{"compound": "beta-CoAl", "method": "PET-OMat-S (machine-learned potential)", "arithmetic mean of the Voigt and Reuss shear moduli [GPa]": 101.8, "E_VRH [GPa]": 256.1, "C11 [GPa]": 260.2, "C12 [GPa]": 133.9, "C44 [GPa]": 140.2, "measured": "Young's modulus = 294 GPa (B2)"}
{"compound": "In2 S1 Se1", "space_group": "R3m", "method": "optB88-vdW", "arithmetic mean of the Voigt and Reuss shear moduli [GPa]": 15.85, "E_VRH [GPa]": 40.38, "C11 [GPa]": 65.17, "C12 [GPa]": 21.77, "C13 [GPa]": 16.01}